{"compound": "AlInGa2S6", "space_group": "R3", "system": "+1.2% biaxial strain in the (0001) plane", "method": "DFT-PBEsol", "computed energy gap [eV]": 0.81}
{"compound": "CdGeTi2O6", "space_group": "R3", "system": "on the lattice of MgGeTi2O6", "method": "r²SCANh", "computed energy gap [eV]": 2.06}
{"compound": "Bi2OSe2", "system": "ultrathin sheet", "method": "HSE06@PBE", "computed energy gap [eV]": 1.50}
{"compound": "SiC", "space_group": "P3m1", "system": "-2.4% biaxial strain in the (10-10) plane", "method": "DFT-PBEsol", "computed energy gap [eV]": 1.41, "experimental value": "unstrained SiC (6H, P63mc): band gap = 3.02 eV"}